First-principles data

Y3CuAu2 [P-3m1] / PET-OMAD-S (machine-learned potential) / modulus of rigidity (Hill average) 32.75 GPa / Hill-averaged Young's modulus 87.01 GPa / highest Gamma-point phonon wavenumber of the calculated cell 147.6 cm-1 / mixing energy relative to YCu and YAu in the Pm3̄m structure 2.110 meV per atom / νH 0.328 / isotropic aggregate VP 3.723 km/s